tetragonal NiCuAl2 [P4/mmm, #123] was studied in r2SCAN, where its formation energy per atom equals -0.47 eV/atom.
orthorhombic SrSiO3 [P2_12_12_1, #19] was studied in PBE, where its formation energy per atom equals -2.96 eV/atom. When SrSiO3 (hexagonal) is measured, the formation enthalpy is -1646 kJ/mol.
K2PdH2 [Immm] was studied in PBE, where its formation energy per atom equals -0.02 eV/atom.
tetragonal K2WCl6 [I4/mmm, #139] was studied in r2SCAN+rVV10, where its formation energy per atom equals -1.69 eV/atom. In the lab, K2WCl6 (Fm-3m) shows a formation enthalpy of -1380 kJ/mol (single crystal, 298 K).
Within r2SCAN+U+rVV10, rock-salt NiO is found to have a formation energy per atom of -1.23 eV/atom. In experiments on it, the formation enthalpy is -244 kJ/mol (298 K).
tetragonal Ba3Hf2O7 [I4/mmm, #139] was studied in HSE06+D3, where its formation energy per atom equals -3.46 eV/atom.
Within r2SCAN, tetragonal BeF2 [P4_122, #91] is found to have a formation energy per atom of -3.49 eV/atom. Experiment gives BeF2 (quartz type, P3121) a formation enthalpy of -1026.8 kJ/mol (298 K).
hexagonal LaHCl2 [P6_3/mmc, #194] was studied in HSE06, where its formation energy per atom equals -2.02 eV/atom.